According to r2SCAN+D4, Cd2SSe (R3m) (+5.4% shear strain between [11-20] and [0001]) (remark: doubtful: the differences between the cells may be largely numerical noise or rounding) has a CBM effective mass of 0.12 mₑ.

According to PBE, Co3NiSi8 (C2/m) has a DOS near E_F (about ±0.4 eV) of 0.282 states/eV per atom.

At the PBE level, WNbVSi6 (P2) (-0.8% uniaxial strain along [001]) shows a DOS near E_F (about ±0.2 eV) of 0.384 states/eV per atom, an E(ε) − E(0) of 1.032 meV atom⁻¹ and a uniaxial stress σ (positive in tension) of -2.792 GPa.

According to AM05, indium aluminum antimonide (InAlSb2) (Cm) has a volume of 25 Å³/atom.

At the PBEsol level, Ge3N4 (P31c) (-2.25% uniaxial strain along [1-100]) shows a CBM effective mass of 0.26 mₑ.

According to PBEsol, hunchunite (Au2Pb) has a lattice parameter a of 7.951 Å, a ρ of 15.89 g/cm³, a mean distance to the closest neighbouring atom of 2.973 Å, a shortest Au–X distance (X in the first shell) of 2.811 Å and a distance from Au to its farthest first-shell neighbor of 2.811 Å. Experiment gives it a = 7.93 Å (cF24).

According to PET-MAD-S 1.6 (machine-learned potential), Zn4CdSeTe4 (P4mm) has a volume of 28 Å³/atom.

At the PBE level, BaTaSbO6 (F-43m) (remark: doubtful) shows a m_h* (harmonic average over directions) of 1.476 mₑ.